Within rev-vdW-DF2, the reaction Mo(NH2)I* → MoI* + NH2* on Mo/N-terminated β-Mo2N(001) (remark: this method puts whole depositions too far uphill; the program warned about an electronic state) is found to have a reaction energy for separately adsorbed reactants and products of 0.72 eV.
Within detailed balance with unit sticking on optB88-vdW//rev-vdW-DF2, chd adsorbed on Cu(111) (chd: 1,3-cyclohexadiene) (remark: the same calculation in rev-vdW-DF2 missed its lab check on binding energies) is found to have a log10 of the desorption rate constant in s⁻¹ at 200 °C of 8.8, a log10 of the desorption rate constant in s⁻¹ at 300 °C of 10.1 and a log10 of the desorption rate constant in s⁻¹ at 400 °C of 10.9.
hydrogen at a Σ13 (510)[001] symmetrical tilt grain boundary in body-centered cubic molybdenum (interstitial impurity, 1.32 impurity atoms per nm²) was studied in PBEsol + Landauer transport (remark: the same calculation in r2SCAN missed its lab check on pure metals' clean boundaries; may not be converged), where its change in specific resistance relative to the clean grain boundary equals -0.029 fΩ m², its RA equals 0.531 fΩ m², its mean reflection coefficient for electrons equals 40.3 % and its area-normalized Landauer conductance equals 0.7589 ×10¹⁵ S/m².
wurtzite Al0.67Sc0.33N alloyed with B at 16.7% of the cation sites (uniform switching path through layered-hexagonal, (0001) film, ε_biax = 0%, one quasirandom Al24Sc16B8N48 cell) was studied in GGA-PBEsol, where its switched charge density along c divided by two (Ps) equals 99.0 μC cm⁻².
Within LAK on r2SCAN geometries, an H atom (of a hydroxyl; nearest O at 1.016 and 1.55 Å; its O has Zn at 1.94 Å (which has 4 O), In at 2.15 Å (5 O), In at 2.30 Å (5 O)) at interstitial H (charge +1; as a hydroxyl; nearest metals In at 2.5 Å, Ga at 2.5 Å, Zn at 2.5 Å, In at 2.5 Å and In at 3.0 Å) in InGaZnO4 with an amorphous structure (remark: such values missed their lab check, which had only other elements; a learned potential made the glass) is found to have a C_Q(²H) of 0.151 MHz and an electric field gradient asymmetry parameter of 0.13.
Within PBE0-D3(BJ), gaseous ZnCl(NiPr2) is found to have a Zn-Cl internuclear separation (center-ligand) of 2.080 Å, a Zn-N internuclear separation (center-ligand) of 1.802 Å, a q_IAO of the central Zn of 1.33 e and a Bader charge of the central Zn atom of 1.07 e.
Off-center F on the Ru site in RuAl (ruthenium aluminide) (Pm-3m) was studied in r²SCAN, where its point-defect relaxation volume from a 216-site supercell calculation equals 3.3 Å^3, its minimum interatomic distance between the defect atom and Al equals 1.97 Å, its off-center displacement of the F defect atom equals 0.96 Å and its Bader charge on the F point-defect atom equals -0.95 e.
C at the (11-23)[1-100] symmetric tilt grain boundary of hcp Ru (most stable site, solute coverage of 1 atom per 0.83 nm²) was studied in r²SCAN, where its distance from the C solute to the nearest Ru atom equals 1.99 Å, its Bader partial charge of the C impurity atom equals -0.81 e and its V_Voronoi of the C solute equals 9.7 Å^3.
Within HSE06//r2SCAN+rVV10, (0001)-oriented α-quartz SiO2 taken from a bare surface of siloxane bridges to a loading of 7.0 adsorbed HCl per nm² (1.44 nm^2 surface supercell) (remark: a rebuilt layer, which a real surface needn't reach) is found to have a valence-band maximum (VBM) of the upper half-slab on the absolute vacuum scale of -8.89 eV and a LUMO energy of the top half of the slab with respect to the vacuum level of -1.44 eV.
Within a collision-limit estimate on PBE0-D3(BJ), the gas-phase reaction Rh(MeCp)(cod) → Rh(cod) + MeCp (cod: 1,5-cyclooctadiene) (remark: not checked against measurements) is found to have an upper-limit estimate of log10(k∞ / s⁻¹) at T = 200 °C of -20.2, an upper-limit estimate of log10(k∞ / s⁻¹) at T = 300 °C of -13.0 and an upper-limit estimate of log10(k∞ / s⁻¹) at T = 400 °C of -7.9.
the aqueous cleavage of the Ge-O bond of GeH2(GeH3)-OH (a cluster model of germanium) by H3PO4 (3 further explicit waters, etchant at 1 mol/L, associative path) was studied in PBE0-D3(BJ)/SMD//B3LYP-D4 (remark: this method missed its lab check; no saddle was found, so a constrained structure stands in for it), where its ΔG‡(TS2) with respect to the separated reactants for Ge–O bond scission at 25 °C equals 17.0 kJ/mol.
Within CCSD(T)//ωB97X-D3(BJ), the gas-phase dissociative ionization e⁻ + SiMe(NH2)2 → Si(NH2)2 + CH3⁺ + 2 e⁻ (remark: not checked against measurements) is found to have a thermochemical threshold Eth(0 K) of 11.40 eV.
A surface O atom (bonded to 3 Hf, and to Si of the adsorbate; 1.3 Å below the adsorbate-free surface's top heavy atom) beside the adsorbed product of the step O-H* + Si(OEt)4 → O-Si(OEt)3* + EtOH on hydroxylated m-HfO2(-111) with terminal and bridging OH coverages of 2.3 and 2.3 nm⁻² (adsorbed at a surface density of 0.76 × 10¹⁴ per cm²) was studied in r2SCAN ΔSCF on r2SCAN+rVV10 geometries (remark: its lab check passed, but had no case like this; the product may have lower forms), where its O 1s XPS peak position on a binding-energy scale zeroed at the adsorbate-free surface's vacuum level and calibrated with one measured line equals 535.40 eV, its binding energy offset of the oxygen 1s photoemission peak from the substrate's own peak equals 0.20 eV, its ΔBE_initial(O 1s) vs. substrate peak equals -0.17 eV and its final-state contribution to the O 1s core-level shift relative to the substrate peak equals 0.37 eV.
V(Si)–O(i) in β-silicon nitride (charge -3, Cs symmetry, atom: the defect's O, with 1 N as neighbours) was studied in PBEsol at r2SCAN's lattice (remark: the defect has a further local mode, which wasn't calculated), where its Einstein wavenumber ν̃_E in the stiffest direction with the remaining atoms held fixed equals 793 cm^-1.
atomic Cl adsorbed on bare anatase TiO2(101) (adsorbate surface density 0.86 × 10¹⁸ m⁻²) was studied in rev-vdW-DF2//r2SCAN+rVV10 (remark: not checked against measurements), where its adsorption energy (negative if bound) equals -0.72 eV and its adsorption energy relative to ½ Cl2 equals 0.69 eV.
the gas-phase dissociation Bi(OMe)⁺ → Bi⁺ + OCH3 was studied in ωB97M-V//ωB97X-D3(BJ) (remark: not checked against measurements; an atom's spin-orbit lowering may be too small), where its energy change on dissociation at 0 K equals 1.79 eV.
Within DD-r2SCAN, the point defect Re(Si) in silicon-I (net magnetization 2 μB (q = +1), 1 μB (q = 0)) (remark: such barriers missed their lab check, and real ones can be far lower) is found to have an Eb,p (classical, CC diagram, q = 0 before capture) of 0.00 eV and a Marcus barrier for valence-band hole capture by the 0 charge state of 0.00 eV.
the reaction SiH3SiH* → SiH3* + SiH* on Si-terminated Mo3Si(110) was studied in harmonic transition-state theory on rev-vdW-DF2 (remark: this method missed its lab check on barriers), where its log10(k_rev/s⁻¹) at 300 °C, per site at unit coverages equals 7.6.
Cl in place of one Ni atom 3.8 Å below the Si-terminated NiSi2(111) surface (Cl relaxes off the site) was studied in rev-vdW-DF2 (remark: this method missed its lab check on pure metals), where its energy to replace nickel with chlorine, using ferromagnetic solid nickel and gas-phase HCl minus ½ H2 as reservoirs equals 5.10 eV.
Within RPBE//rev-vdW-DF2, *MoCl2 + *H → *MoCl + *HCl on MoSi2(10-11) (hexagonal, Si-terminated) (remark: this method puts whole depositions too far uphill; a bond is so stretched that an adsorbate may be little more than its pieces) is found to have a reaction energy for separately adsorbed reactants and products of 0.88 eV.
SiHCl3* → SiCl3* + H* on O-precovered Co/Si-terminated CoSi(100) (7.7 O/nm²) (cell cross-section 1.17 nm^2) was studied in r2SCAN+rVV10//rev-vdW-DF2 (remark: not checked against measurements; the surface itself rearranges; the energy of spin polarization is rev-vdW-DF2's; the layer rearranges into a lower form than its reference; an adsorbed state may be short-lived; it may split as it lands; the layer has a lower arrangement that the search missed; the slab's lower magnetic state isn't used), where its reaction energy for separately adsorbed reactants and products equals -1.58 eV.
Within r²SCAN, an O atom (bonded to 2 Ga and 1 Zn; 2.89 Å from the defect) at interstitial H (charge +1; as a hydroxyl; nearest metals Zn at 2.2 Å, Ga at 2.5 Å, Ga at 2.8 Å, Zn at 2.8 Å and In at 3.0 Å) in amorphous multicomponent oxide with In, Ga and Zn cations in a mole ratio of 3:1:2 (remark: not checked against measurements; a learned potential made the glass; without the cell's charged background, about 0.2 eV higher per unit of positive charge; with the core hole its sign may differ) is found to have an initial-state O 1s core-level binding energy shift relative to the O average in the defect-free film of -0.12 eV and a change in the atom's initial-state O 1s binding energy on introducing the defect of 0.02 eV.
the reaction Al(CH3CH(CH2)CH3)2* → Al(CH3CH(CH2)CH3)* + CH3CH(CH2)CH3* on Al-terminated Al3Ti(110) was studied in rev-vdW-DF2 (remark: this method missed its lab check; no saddle was found on the path), where its maximum energy along the proposed reaction path, relative to the adsorbed reactant equals 0.01 eV.
vacancy-compensated Be-doped Hf0.5Zr0.5O2 (monoclinic, P21/c) with 3.12% Be on cation sites and 1.56% vacancies on O sites (Zr16Hf15BeO63 SQS supercell, one configuration, matched to the polar phase's (001) plane at -2% biaxial strain, own lowest-energy orientation) was studied in r2SCAN+rVV10, where its average dynamical charge of Be, Born (transverse) equals 2.02 e, its average dynamical charge of Hf, Born (transverse) equals 5.17 e, its average dynamical charge of Zr, Born (transverse) equals 5.23 e and its average dynamical charge of O, Born (transverse) equals -2.59 e.
The reaction [C2H3O2]* + Ru(EtCp)2 → EtCp* + [C2H3O2]Ru(EtCp)* (Ru(EtCp)2 = bis(ethylcyclopentadienyl)ruthenium) at a full inhibitor layer of acetic acid (bound by AcOH + OH* → C2H3O2* + H2O; 5.4 per nm²) on amorphous Al2O3 with 7.2×10¹⁴ OH/cm² (1.11 nm² surface unit cell, gas-phase pressure of 10 Pa) was studied in transition-state theory on optB88-vdW//r2SCAN+rVV10 (remark: not checked against measurements; from a constrained structure, not a true saddle; one patch of a glass that a learned potential made; the reference layer relaxed to a lower form; the slab has a lower form; with estimated vibrations), where its log10 of the reactive sticking probability at 250 °C equals -46.3.
An O atom (neighbours In at 2.08 Å (which has 5 O), In at 2.09 Å (5 O), In at 2.11 Å (4 O); 2.45 Å from the defect) at interstitial H (charge -1; as H on metal; nearest metals In at 1.8 Å, In at 2.2 Å, Zn at 2.4 Å, In at 2.5 Å and In at 3.1 Å) in amorphous multicomponent oxide with In, Ga and Zn cations in a mole ratio of 4:2:3 was studied in LAK on r2SCAN geometries (remark: such values missed their lab check; a learned potential made the glass; usually not the lowest form at this charge), where its ¹⁷O quadrupolar coupling constant C_Q equals 5.21 MHz and its electric field gradient asymmetry parameter equals 0.24.
Zn/Zr co-substituted wurtzite AlN with cation-site fractions of 8.33% Zn and 8.33% Zr (unstressed, disorder represented by a single Al40Zn4Zr4N48 quasirandom cell) was studied in DFT-LDA (remark: not checked against measurements), where its cell parameter a equals 3.147 Å and its c lattice parameter equals 4.974 Å.
The reaction Si-O + NH3 → Si-NH2 + H-O of one molecule with one Si-O bond in fluorosilicate glass (SiOF) with 7% F (modelled as Si36F8O68) (mean over 3 typical bonds) was studied in rev-vdW-DF2 on r2SCAN+rVV10 geometries (remark: barely checked against measurements; the glass is a bond-switching model; probably about 0.2 eV too low, to judge by coupled cluster on molecules), where its energy of the transition state with respect to the separated reactants (free molecule and glass) equals 1.41 eV.
Within rev-vdW-DF2 with spin-orbit coupling, a 4-layer stack of BN in Ab Ca Ab Bc stacking (site letters run upward through the stack, cations lowercase and anions uppercase) (remark: not checked against measurements) is found to have a projected weight of the lowest-energy conduction band state on layer 1 from the bottom of 5 %, a projected weight of the lowest-energy conduction band state on layer 2 from the bottom of 19 %, a projected weight of the lowest-energy conduction band state on layer 3 from the bottom of 39 % and a projected weight of the lowest-energy conduction band state on layer 4 from the bottom of 38 %.
an added Al atom in a-TiSi2O6 (charge state +3, averaged over cells) was studied in r2SCAN+rVV10 on r2SCAN geometries (remark: not checked against measurements; a learned potential made the glass), where its diffusion barrier for 10 Å of travel starting at the global-minimum site equals 3.11 eV.
Within ωB97M-V/SMD//B3LYP-D4 with no outer waters, the aqueous species Au(H2O)4³⁺ (singlet with a square-planar ligand arrangement) is found to have a HOMO eigenvalue of -14.018 eV, a lowest unoccupied MO energy (orbital may be spatially diffuse) of -3.319 eV, a solvation energy ΔE_solv in implicit solvent of -2178.4 kJ/mol and a dipole moment about the center of mass of 3.90 D.
the gas-phase dissociative electron attachment e⁻ + Hdmae → dmae + H⁻ (parent molecule: 2-dimethylaminoethanol, dmae: 2-dimethylaminoethoxyl radical) was studied in CCSD(T)//ωB97X-D3(BJ) (remark: not checked against measurements), where its thermochemical threshold Eth(0 K) equals 3.78 eV.